Simulation summary

r2SCAN+rVV10 predicts that the etch step (*O)(*Si)(*SiH)SiF + HF(g) → (*O)(*Si)SiF2 + *SiH2 (HF breaking the Si-Si dimer bond; O inserted in one of its back bonds) on dimer-reconstructed Si(100)-(2×1) surface with each dimer atom capped by one H (1.18 nm² slab cell) has a ZPE correction to E_a (from the adsorbed state) of -0.11 eV, a ΔZPE of the transition state relative to the separated reactants of -0.04 eV, a ZPE correction to E_ads before reaction of 0.07 eV and a zero-point vibrational energy correction to the reaction energy, separated reactants to product of 0.04 eV.
r2SCAN+rVV10 predicts that the reaction O-Zr(C5H5)(NMe2)2* + O3 → O-Zr(C5H5)(NMe2)(NMeCH2-OOOH)* (oxidant's insertion; following O-H* + ZrCp(NMe2)3 → O-Zr(C5H5)(NMe2)2* + HNMe2; the grafted Zr is bonded to one O of the surface) on OH-terminated α-cristobalite SiO2(101), 4.9 single SiOH/nm² (in-plane supercell area 1.63 nm²) (remark: an electron probably moves on adsorption; the surface has already gained unpaired spins) has a zero-point vibrational contribution to the activation energy out of the adsorbed precursor state of -0.12 eV and a ZPE(adsorbed state before reaction) − ZPE(separated reactants) of 0.04 eV.
r2SCAN+rVV10 predicts that the reaction SiHCl3(g) → SiHCl2* + Cl* (dissociative adsorption) at the two atoms of one dimer (bare Ge and bare Ge) on otherwise H-passivated Si(001)-2×1 surface (in-plane supercell area 2.36 nm²) has a zero-point vibrational contribution to the activation energy out of the adsorbed precursor state of -0.01 eV, a ZPE(TS) − ZPE(separated reactants) of 0.00 eV, a ZPE(adsorbed state before reaction) − ZPE(separated reactants) of 0.01 eV and a zero-point vibrational energy (ZPVE) correction to the reaction energy of the product relative to the separated reactants of 0.02 eV.